First-principles data

gaseous BH3(NMe3)⁺, doublet, cation of: trihydrido(trimethylamine)boron | ωB97X-D3(BJ) | zero point energy (ZPE) 4.165 eV
gaseous Al(CH2SiMe3)Cl2, name: dichloro(trimethylsilylmethyl)aluminium | ωB97X-D3(BJ) | zero point energy (ZPE) 3.866 eV
gaseous LaMe3⁺, doublet, cation of: trimethyllanthanum | ωB97X-D3(BJ) | zero point energy (ZPE) 2.673 eV
gaseous InCl3(OH2)⁻, doublet, in loosely held pieces, anion of: aquatrichloroindium | ωB97X-D3(BJ) | zero point energy (ZPE) 0.737 eV | lowest harmonic wavenumber ν̃_min 24 cm^-1 | highest harmonic vibrational frequency 3832 cm^-1
gaseous SF2Cl⁺, singlet, cation of: chlorodifluorosulfur | ωB97X-D3(BJ) | zero point energy (ZPE) 0.226 eV
gaseous Ti(MeCp)Br3, name: tribromo(methylcyclopentadienyl)titanium | ωB97X-D3(BJ) | zero point energy (ZPE) 3.193 eV
gaseous AlHF⁺, singlet, cation of: fluorohydridoaluminium | ωB97X-D3(BJ) | zero point energy (ZPE) 0.241 eV
gaseous SnF4(OH2)⁺, doublet, in loosely held pieces, cation of: aquatetrafluorotin | ωB97X-D3(BJ) (remark: DFT may falsely share the charge between the ion's pieces) | zero point energy (ZPE) 0.743 eV | lowest harmonic wavenumber ν̃_min 27 cm^-1 | highest harmonic vibrational frequency 3577 cm^-1
gaseous ZnEt(OiPr), name: ethyl(isopropoxo)zinc | ωB97X-D3(BJ) | zero point energy (ZPE) 4.443 eV
gaseous MoI3, name: molybdenum triiodide | ωB97X-D3(BJ) | zero point energy (ZPE) 0.056 eV
gaseous Si(SiH3)F3⁺, doublet, cation of: trifluoro(silyl)silane | ωB97X-D3(BJ) | zero point energy (ZPE) 0.899 eV | lowest harmonic wavenumber ν̃_min 78 cm^-1 | highest harmonic vibrational frequency 2324 cm^-1
gaseous Mo(EtCp)(NO), name: (ethylcyclopentadienyl)(nitrosyl)molybdenum | ωB97X-D3(BJ) (remark: a ground state's spin is unsure) | zero point energy (ZPE) 4.059 eV
gaseous Mo(NtBu)2H⁻, triplet, anion of: bis(tert-butylimido)hydridomolybdenum | ωB97X-D3(BJ) (remark: a ground state's spin is unsure) | zero point energy (ZPE) 7.001 eV
gaseous Ge(O)H2, name: dihydridooxogermanium | ωB97X-D3(BJ) | zero point energy (ZPE) 0.463 eV
gaseous Ti(SH), name: (sulfanyl)titanium | ωB97X-D3(BJ) | zero point energy (ZPE) 0.220 eV
gaseous SnO2⁻, doublet, anion of: tin dioxide | ωB97X-D3(BJ) | zero point energy (ZPE) 0.097 eV
gaseous ReO, name: rhenium monoxide | ωB97X-D3(BJ) (remark: a ground state's spin is unsure; lacks the spin-orbit correction) | zero point energy (ZPE) 0.067 eV | harm. freq. 1073 cm^-1
gaseous ScCl3(OMe2), name: trichloro(dimethyl ether)scandium | ωB97X-D3(BJ) | zero point energy (ZPE) 2.353 eV
gaseous AuMe(NH3)⁺, doublet, cation of: ammine(methyl)gold | ωB97X-D3(BJ) | zero point energy (ZPE) 1.998 eV
gaseous SnFI2⁺, singlet, cation of: fluorodiiodotin | ωB97X-D3(BJ) | zero point energy (ZPE) 0.093 eV
gaseous SnH2Cl2⁺, doublet, cation of: dichlorodihydridotin | ωB97X-D3(BJ) | zero point energy (ZPE) 0.443 eV | lowest harmonic wavenumber ν̃_min 206 cm^-1 | highest harmonic vibrational frequency 2126 cm^-1
gaseous Zr(OEt)3, name: triethoxozirconium | ωB97X-D3(BJ) | zero point energy (ZPE) 5.734 eV
gaseous SbCl2Br⁻, doublet, anion of: bromodichloroantimony | ωB97X-D3(BJ) | zero point energy (ZPE) 0.061 eV
gaseous Hnacnac⁺, doublet, cation of: N,N'-dimethyl-2,4-pentanediimine (enamine) | ωB97X-D3(BJ) | zero point energy (ZPE) 5.558 eV
gaseous Se(SH), name: (sulfanyl)selenium | ωB97X-D3(BJ) | zero point energy (ZPE) 0.252 eV
gaseous Mg(O2CH)2⁻, doublet, anion of: bis(formato)magnesium | ωB97X-D3(BJ) (remark: the ion is at best metastable) | zero point energy (ZPE) 1.272 eV
gaseous TiBr2⁺, doublet, cation of: titanium dibromide | ωB97X-D3(BJ) | zero point energy (ZPE) 0.055 eV
gaseous CH3Cl⁻, doublet, in loosely held pieces, anion of: chloromethane | ωB97X-D3(BJ) | zero point energy (ZPE) 0.839 eV | lowest harmonic wavenumber ν̃_min 112 cm^-1 | highest harmonic vibrational frequency 3268 cm^-1
gaseous NiH(acac)⁻, doublet, anion of: (acetylacetonato)hydridonickel | ωB97X-D3(BJ) | zero point energy (ZPE) 3.170 eV
gaseous BHMe⁺, singlet, cation of: hydrido(methyl)boron | ωB97X-D3(BJ) | zero point energy (ZPE) 1.239 eV | lowest harmonic wavenumber ν̃_min 486 cm^-1 | highest harmonic vibrational frequency 3078 cm^-1
gaseous GaMe(iPr)⁺, singlet, cation of: isopropyl(methyl)gallium | ωB97X-D3(BJ) | zero point energy (ZPE) 3.536 eV
gaseous SiFClBr2, name: dibromochlorofluorosilane | ωB97X-D3(BJ) | zero point energy (ZPE) 0.210 eV | lowest harmonic wavenumber ν̃_min 112 cm^-1 | highest harmonic vibrational frequency 935 cm^-1